Crystal, Space group, Functional, Remark, "Energy of mixing ΔE_mix (reference states: In2ZrCl6 and Au2ZrCl6, both in space group P-3m1) [meV atom⁻¹]"
InAuZrCl6, #156, WC, doubtful: it includes the strain energy of another functional's geometry, -1.513